When Si on C's site near the interface of SiO2 on 4H-SiC(11-20) (3.8 Å into the 4H-SiC from interface 1, at a site bonded to 4 Si) is calculated with HSE06 (remark: one site in one model; shallow levels aren't counted), the stable charge with the Fermi level at the VBM of 4H-SiC is 1 e and the stable charge with the Fermi level at the CBM of 4H-SiC is 0.00 e.
When F⁻-induced Si–N bond scission in the SiCN model cluster Si(OH)3-N(CH3)SiH3 in water (3 additional explicit H₂O, etchant at 1 mol L⁻¹, associative reaction path) is calculated with ωB97M-V/C-PCM//B3LYP-D4 (remark: this method missed its lab check; ωB97M-V's Si-N barriers are far below those from measured etch rates), the Gibbs energy barrier at 25 °C (largest rise from the reactants or any minimum reached first) is 56.6 kJ/mol and the log10 of the Eyring rate per bond in s⁻¹ (25 °C, 1 mol/L of etchant) is 2.9.
We ran r2SCAN+rVV10 on the band of the bend of OH bonded to Si (4 modes per cell) at the reacting site before the step O-H* + Hf(NMe2)4 → O-Hf(NMe2)3* + HNMe2 on β-Si3N4(0001) functionalized with OH at 6.0/nm² and NH at 6.0/nm² (supercell cross-section 1.5 nm²) (remark: such values missed their lab check in r2SCAN+rVV10) and found that its harmonic wavenumber of the band's lowest mode is 973 cm-1, its harmonic wavenumber of the band's highest mode is 998 cm-1, its harmonic wavenumber (as seen by a field normal to the surface) is 992 cm-1 and its harmonic wavenumber (as seen by a field parallel to the surface) is 977 cm-1.
When Ni on a Si site at the Si-terminated NiSi2(111)/O-terminated α-quartz SiO2(0001) coincidence interface (antisite replacing Si, d = 2.2 Å from the interface plane, antisite density 1/0.88 nm⁻², coincidence cell 7:4, twist 19.1°, ε(SiO2) = 2.4%, 2.4%) is calculated with r²SCAN (remark: not checked against measurements; an idealized interface, with no sites tried inside the SiO2; the partner has distorted), the segregation energy from a substitutional site in bulk NiSi2 (negative if bound) is 1.25 eV.